Computed values

At the HSE level, CB electrons in SmCuSn (P6_3mc) shows an absolute Seebeck coefficient S(T = 900 K) at doping level N = 1e+18 cm⁻³ of -27 μV K⁻¹, an absolute Seebeck coefficient S(T = 900 K) at doping level N = 1e+19 cm⁻³ of -27 μV K⁻¹, an absolute Seebeck coefficient S(T = 900 K) at doping level N = 1e+20 cm⁻³ of -29 μV K⁻¹ and an absolute Seebeck coefficient S(T = 900 K) at doping level N = 1e+21 cm⁻³ of -37 μV K⁻¹. At the r²SCAN+SOC level, holes in CaGa4O7 (C2/c) shows an absolute Seebeck coefficient S(T = 900 K) at doping level N = 1e+18 cm⁻³ of 740 μV K⁻¹, an absolute Seebeck coefficient S(T = 900 K) at doping level N = 1e+19 cm⁻³ of 542 μV K⁻¹, an absolute Seebeck coefficient S(T = 900 K) at doping level N = 1e+20 cm⁻³ of 342 μV K⁻¹ and an absolute Seebeck coefficient S(T = 900 K) at doping level N = 1e+21 cm⁻³ of 136 μV K⁻¹.